Ba3HfZr2P6 [C2/m] by TPSS (remark: doubtful: it includes the strain energy of another functional's geometry) -> BaZrP₂–BaHfP₂ mixing energy (R3̄m endmembers as reference) 0.302 meV/atom